Simulation summary

α-cristobalite SiO2(101) with 4.9 single silanols per nm², band of the skeletal bend at N bonded to two C, Hf and N (mixed with the skeletal bend at Hf bonded to two Cl, two N and two O; 2 modes per cell) at the reacting site after the step O-HfCl3* + Me2NNH2 → O-HfCl2(NHNMe2)* + HCl (earlier: HfCl4 binds at O-H and loses Cl as HCl), 1.6 nm² cell by r2SCAN+rVV10 (remark: the product may have lower forms) => weight of the assigned motion in the band 52 %